ThNi4Si (Cmmm) / r2SCAN / V/N: 13.9 Å^3/atom
NiMnGe (P$\bar{6}$2m, #189) / PBE / formation energy: -0.23 eV atom⁻¹
CrCuO$_{2}$ (R$\bar{3}$m, #166) / r2SCAN / density: 5.66 g/cc / E$_{compound}$ − E$_{competing}$ phases: -49 meV per atom / atomization energy per atom: 5.03 eV atom⁻¹
NaZn2InS4 (R-3m) / r2SCAN+rVV10 / net magnetization: 0.00 μ_B/atom
TaLuO$_{4}$ (P2$_{1}$, #4), compare: structure / PBEsol against the same structure / PBEsol energy above the lower-energy polymorph reported for this attempt: 44 meV per atom
SrSn (Cmcm), (111) surface / PBE / surface energy σ: 0.47 J m-2
Ag2TeI6 (Fdd2) / HSE06 / calculated minimum direct band gap: 2.20 eV
WCuRbS$_{4}$ (I$\bar{4}$, #82) / r2SCAN+rVV10 / modulus of rigidity: 13.7 GPa / Young's modulus: 34.5 GPa
NaMgPO4·H2O (Pmn21) / r2SCAN / V/N: 10.0 Å^3/atom
CsBrF$_{4}$ (I4/mcm, #140) / HSE06 / calculated E$_{g}$: 5.43 eV
Mg$_{3}$LaP$_{3}$ (P$\bar{3}$1m, #162) / r2SCAN / V/N: 23.8 Å^3/atom
RuFeSr$_{2}$O$_{6}$ (I4/m, #87) / r2SCAN / V/N: 12.0 Å^3/atom
HgCsI$_{3}$ (Pnma, #62) / r2SCAN+rVV10 / density: 5.55 g/cc / E$_{compound}$ − E$_{competing}$ phases: 11 meV per atom / atomization energy per atom: 2.10 eV atom⁻¹
BeF$_{2}$ (I4$_{1}$32, #214) / PBE / net magnetization: 0.00 μ_B/atom
WLaN$_{3}$ (R3c, #161) / r2SCAN+D4 / density: 9.42 g/cc / E$_{compound}$ − E$_{competing}$ phases: -128 meV per atom
MoSnF$_{5}$ (C2/c, #15) / r2SCAN+U / max. AM spin splitting: 0.25 eV / mean altermagnetic band splitting: 0.050 eV / energy by which the lowest altermagnetic ordering is favored over its best non-AM competitor: -0.1 meV per magnetic atom